PBEsol predicts that BeZn4SeTe4 [Imm2] (-0.75% biaxial strain in the (001) plane) has an ε(0) of 11. MACE-MPA-0 (machine-learned potential) gives PbInSb [P3m1] a mean atomic volume of 32 Å³ per atom. HISS gives ZnLuMg [P-62m] (remark: doubtful: it relaxed to a cell whose proportions differ from the given one's by over 8%) a computed bandgap of 0.0 eV. PBEsol+DMFT predicts that 2H-CuAlO2 [P63/mmc] has a maximum PM-phase persistent d-shell moment of 0.005 Bohr magnetons and a max. instantaneous d moment of 0.364 Bohr magnetons. PET-OMAD-S (machine-learned potential) gives ZrTi4HfN6 [P3m1] (remark: without LO-TO splitting) an ω_max(Γ) of 598 cm^-1. HLE17 predicts that BeBaSiO4 [Cm] has a computed bandgap of 6.4 eV. PBEsol predicts that SnCuBa [P63/mmc] has a lowest ω_opt(Γ) (< 0 if imaginary) of 52.86 cm^-1, a basal-plane ρ_e-ph at 300 K of 25.32 μΩ cm, an e-ph resistivity at 300 K (I ∥ c) of 159.2 μΩ cm, an e-ph coupling constant of 0.482 and an electron mean free path λ (300 K) of 4.542 nm. PET-OMat-S (machine-learned potential) predicts that BaSrSn [F-43m] has an E_form of -0.6 eV per atom. r²SCAN predicts that GaSrN [P4/nmm] (-3% uniaxial strain parallel to [100]) (remark: without LO-TO splitting) has an ω_max(Γ) of 698 cm^-1. LDA predicts that Ti3InN [Pm-3m] (+1.5% uniaxial strain along [001]) has a mean atomic volume of 14 Å³ per atom. r²SCAN gives Bi2AlIn [Pmmn] (remark: without LO-TO splitting) an ω_max(Γ) of 204 cm^-1. MGGAC gives Al4BAs5 [R3m] a direction-averaged hole mass m_h (harmonic mean) of 0.299 m0. HSE06+D3(BJ) predicts that Hg5CdS4Se2 [P1] has an E_form of -0.4 eV per atom. PET-MAD-S 1.6 (machine-learned potential) predicts that Pt4Cu [I4/m] (-0.8% biaxial strain parallel to (001)) (remark: without LO-TO splitting) has an ω_max(Γ) of 182 cm^-1. r²SCAN gives NbSnAsO6 [P312] a density of 5.985 g/cm^3, a mean nearest-neighbour (NN) spacing of 2.017 Å, a unit cell dimension a of 5.241 Å, a lattice constant c of 4.462 Å and an average Nb-site bond length (6 nearest neighbors) of 1.992 Å. PBEsol gives Al8CoFeTi2 [I4/mmm] a mean atomic volume of 14 Å³ per atom. DSH predicts that strontium peroxide (SrO2) [C2/c] has a computed bandgap of 7.6 eV. rVV10 predicts that PtNO2F6 [Cmmm] (remark: without LO-TO splitting) has an ω_max(Γ) of 2312 cm^-1. AM05 gives RuVO4 [Cmmm] a mean atomic volume of 10 Å³ per atom. GAM gives GaNiZnBa [R3m] a computed bandgap of 0.0 eV. HSE06 predicts that Mg4K2Cs2SbAs3 [I4mm] has a computed bandgap of 1.6 eV. PBEsol gives wurtzite-stannite CdCu2SiS4 (+1.5% uniaxial strain parallel to [010]) a strain energy of 1.068 meV per atom and a stress along the uniaxial loading direction (positive for tension) of 1.229 GPa. PBEsol gives PdTiGe [P63/mmc] a bulk modulus B_0 of 164 GPa. MS1 predicts that Fe2PdPtNi4B4 [Amm2] (remark: doubtful: it includes the strain energy of another functional's geometry) has an E_form of -0.1 eV per atom. PBEsol gives SnIrMn2 [F-43m] (remark: not the ground state) a highest spin magnetic moment among all atomic sites of 3.159 Bohr magnetons. r²SCAN gives BiZrLaO6 [P312] (using the LaZrSbO6 cell parameters) a lowest ω_opt(Γ) (< 0 if imaginary) of 68.34 cm^-1, a mean high-frequency relative permittivity of 4.375, an orientationally averaged refractive index in the long-wavelength limit of 2.092 and an optical birefringence (extraordinary minus ordinary) of -0.195. MACE-MPA-0 (machine-learned potential) predicts that Ca2CuN2 [C2/m] (remark: doubtful: it relaxed to a cell whose proportions differ from the given one's by over 8%; without LO-TO splitting) has an ω_max(Γ) of 591 cm^-1. LAK gives SnLu3C [Pm-3m] an E_form of -0.7 eV per atom. r2SCAN+D4 predicts that Mg6SeS5 [P-62m] has a computed bandgap of 3.9 eV. PBEsol gives MoScN3 [Cmcm] a transverse wave speed c_T in a polycrystalline solid of 3.642 km s⁻¹ and a Debye temperature derived from elastic moduli of 532.6 K. r2SCAN+D3(BJ)+SOC gives Zn2AuMg3 [P4/mmm] an E_form of -0.3 eV per atom. HSE12 predicts that Cu7Ru [P4/mmm] has a density of electronic states g(E) within roughly 0.2 eV on either side of the Fermi level of 0.232 states/eV per atom.